r²SCAN gives B3As2N (No. 36) a volumetric mass density of 5.081 g/cm3, an avg. NN distance rNN of 1.751 Å, an a of 9.347 Å, a unit-cell parameter b of 5.359 Å, a cell length c of 5.122 Å and a mean N–neighbor distance (4 nearest neighbors) of 1.637 Å.
r²SCAN gives CdGeTeO6 (No. 149) a volumetric mass density of 6.301 g/cm3, an avg. NN distance rNN of 1.950 Å, an a of 5.050 Å, a cell length c of 4.876 Å and an average of the 6 shortest interatomic distances from the Cd site of 2.328 Å.